Simulation summary

HSE06 predicts that CsCl-type cadmium oxide has a density of 8.87 g/cm³ and a decomposition energy ΔEd (compound minus competing phases) of 461 meV per atom. In the lab, CdO (monteponite, Fm-3m) shows a density of 8.2386 g/cm³ (X-ray).

r2SCAN+U gives Ce2FeO5 [Pnma, #62] a density of 5.97 g/cm³ and a decomposition energy ΔEd (compound minus competing phases) of 53 meV per atom.

r2SCAN+rVV10 predicts that CaZn2P2 [P-3m1, #164] has a density of 4.11 g/cm³, a decomposition energy ΔEd (compound minus competing phases) of -105 meV per atom and a cohesion energy of 3.38 eV/atom.

r2SCAN gives BaCu2SnS4 [P3121] a density of 4.58 g/cm³, a decomposition energy ΔEd (compound minus competing phases) of -14 meV per atom and a cohesion energy of 4.07 eV/atom. In experiments on BaCu2SnS4 (trigonal, P31), the density is 4.532 g/cm³ (directly measured density).

r2SCAN gives Sr4BiOsV6O22 [P1, #1] a density of 4.98 g/cm³, a decomposition energy ΔEd (compound minus competing phases) of 31 meV per atom and a cohesion energy of 5.81 eV/atom.

r2SCAN gives TaPd3Pt4 [I4/mmm] a density of 17.35 g/cm³, a decomposition energy ΔEd (compound minus competing phases) of 3 meV per atom, a cohesion energy of 5.81 eV/atom and a density of states at the Fermi level of 0.61 per eV per atom.

r2SCAN predicts that Bi8NiIn3Nb4O28 [P1, #1] has a density of 7.66 g/cm³, a decomposition energy ΔEd (compound minus competing phases) of 26 meV per atom and a cohesion energy of 4.98 eV/atom.

r2SCAN gives TaMnSi [P-62m, #189] a density of 10.40 g/cm³, a decomposition energy ΔEd (compound minus competing phases) of 24 meV per atom, a cohesion energy of 5.84 eV/atom and a density of states at the Fermi level of 0.50 per eV per atom.

r2SCAN+rVV10 gives Cs2CrH5 [P4/mmm, #123] a density of 3.29 g/cm³, a decomposition energy ΔEd (compound minus competing phases) of 24 meV per atom and a cohesion energy of 2.36 eV/atom.

r2SCAN gives Y4AgS2 [Cmcm, #63] a density of 5.12 g/cm³, a decomposition energy ΔEd (compound minus competing phases) of 1 meV per atom, a cohesion energy of 5.02 eV/atom and a density of states at the Fermi level of 0.47 per eV per atom.

r2SCAN gives Rh3Sb2 [P-6m2, #187] a density of 9.51 g/cm³, a decomposition energy ΔEd (compound minus competing phases) of 49 meV per atom, a cohesion energy of 4.68 eV/atom and a density of states at the Fermi level of 0.40 per eV per atom.

r2SCANh predicts that Sr16HfGe7O32 [P1, #1] (without spin polarization) has a density of 5.12 g/cm³.

r2SCAN predicts that VMoAs2 [Pmc21, #26] has a density of 7.71 g/cm³, a decomposition energy ΔEd (compound minus competing phases) of 37 meV per atom, a cohesion energy of 4.45 eV/atom and a density of states at the Fermi level of 0.37 per eV per atom.

r2SCAN+rVV10 predicts that Rb2NaInCl6 [Fm-3m, #225] has a density of 3.13 g/cm³, a decomposition energy ΔEd (compound minus competing phases) of 7 meV per atom and a cohesion energy of 3.32 eV/atom.

r2SCAN predicts that Pd6AuZn [C2/m, #12] has a density of 12.43 g/cm³, a decomposition energy ΔEd (compound minus competing phases) of 2 meV per atom, a cohesion energy of 3.90 eV/atom and a density of states at the Fermi level of 0.93 per eV per atom.

r2SCAN gives Rh2CuZn3 [Cmmm, #65] a density of 9.86 g/cm³, a decomposition energy ΔEd (compound minus competing phases) of -2 meV per atom, a cohesion energy of 3.60 eV/atom and a density of states at the Fermi level of 0.17 per eV per atom.

r2SCAN gives KSrBiWO6 [P42/nnm, #134] a density of 6.97 g/cm³, a decomposition energy ΔEd (compound minus competing phases) of 81 meV per atom and a cohesion energy of 5.26 eV/atom.

rev-vdW-DF2 gives SrSnO2 [Pmmn, #59] a density of 4.73 g/cm³ and a decomposition energy ΔEd (compound minus competing phases) of 108 meV per atom.

r2SCAN predicts that TcCo5Al4 [P4/mmm, #123] has a density of 7.06 g/cm³, a decomposition energy ΔEd (compound minus competing phases) of 59 meV per atom, a cohesion energy of 4.81 eV/atom and a density of states at the Fermi level of 0.36 per eV per atom.

r2SCANh gives Cd7Si8As5P12 [P1, #1] (without spin polarization) a density of 4.20 g/cm³.

r2SCAN predicts that La3SnO6 [R-3] has a density of 5.99 g/cm³, a decomposition energy ΔEd (compound minus competing phases) of 104 meV per atom and a cohesion energy of 6.34 eV/atom.

r2SCAN+rVV10 gives Sb2TeSe2 [R3m, #160] a density of 6.03 g/cm³, a decomposition energy ΔEd (compound minus competing phases) of 10 meV per atom and a cohesion energy of 2.91 eV/atom.

r2SCAN predicts that BaSrGdBiO6 [P-1, #2] has a density of 7.27 g/cm³, a decomposition energy ΔEd (compound minus competing phases) of 13 meV per atom and a cohesion energy of 5.33 eV/atom.

r2SCAN+rVV10 gives ordered Cs1.875K0.125TaI6 [F-43m, #216] a density of 5.28 g/cm³, a decomposition energy ΔEd (compound minus competing phases) of 3 meV per atom and a cohesion energy of 3.19 eV/atom.

r2SCAN predicts that GdHg [Pm-3m, #221] has a density of 11.44 g/cm³, a decomposition energy ΔEd (compound minus competing phases) of -80 meV per atom, a cohesion energy of 2.79 eV/atom and a density of states at the Fermi level of 0.70 per eV per atom.

r2SCAN predicts that Ti3Ta2C4 [P-3m1, #164] has a density of 8.98 g/cm³, a decomposition energy ΔEd (compound minus competing phases) of 10 meV per atom, a cohesion energy of 7.62 eV/atom and a density of states at the Fermi level of 0.20 per eV per atom.

r2SCAN predicts that CdGa4As4S [R3m, #160] has a density of 5.17 g/cm³, a decomposition energy ΔEd (compound minus competing phases) of 7 meV per atom and a cohesion energy of 3.20 eV/atom.

r2SCAN gives Pb2As2O5 [P21/c, #14] a density of 6.69 g/cm³, a decomposition energy ΔEd (compound minus competing phases) of -28 meV per atom and a cohesion energy of 4.20 eV/atom. Experimentally, it has a density of 6.86 g/cm³ (paulmooreite, single crystal).

r2SCAN+rVV10 predicts that MnZr3Se8 [R-3m] has a density of 5.28 g/cm³, a decomposition energy ΔEd (compound minus competing phases) of 67 meV per atom, a cohesion energy of 4.87 eV/atom and a density of states at the Fermi level of 0.16 per eV per atom.

r2SCAN+rVV10 predicts that InGa2N3 [Cmc21, #36] has a density of 6.55 g/cm³, a decomposition energy ΔEd (compound minus competing phases) of 10 meV per atom and a cohesion energy of 4.37 eV/atom.

r2SCAN gives Zr3Sn2S8 [C2/m, #12] a density of 3.94 g/cm³ and a cohesion energy of 4.98 eV/atom.

r2SCAN gives KAg23S8F8 [P1] a density of 6.67 g/cm³ and a cohesion energy of 3.08 eV/atom.